| Formula | Space group | Case | Functional | Result |
|---|---|---|---|---|
| Ba₇Bi₂Te₄ | P1 | - | HSE06 hybrid DFT | calculated least direct gap 1.81 eV; calculated band gap with spin-orbit coupling 1.44 eV |
| niobium diphosphide | C2/m | - | r2SCAN meta-GGA | volume 16.1 Å³/atom |
| Na2BaGeSb2(PO4)6 | C2/m | - | r2SCAN meta-GGA | density 3.74 g/cm³; cohesive energy 5.09 eV/atom |
| ZnGaF₅ | C2/c | - | HSEsol | volume 11.8 Å³/atom |
| PaNb₇B₈O₃₂ | I4̄2m | - | r2SCANh | volume 9.1 Å³/atom |
| Sc₃TiTa₄C₈ | R3̄m | (011̄2)-oriented surface, slab: large | r2SCAN meta-GGA | adsorption energy of H by r2SCAN -0.64 eV |
| ordered Ba₀.₂₅Sr₀.₇₅Al₂ | Pmm2 | - | a learned potential, on a structure that the potential relaxed and DFT didn't | volume by a learned potential, on a structure that it relaxed and DFT didn't 27.17 Å³ per atom; formation energy by a learned potential, on a structure that it relaxed and DFT didn't -0.250 eV per atom; energy above rivals by a learned potential, on a structure that it relaxed and DFT didn't 58 meV per atom |
| Ca₂Hg₅In | Pmmn | - | r2SCAN+rVV10 | volume 24.1 Å³/atom |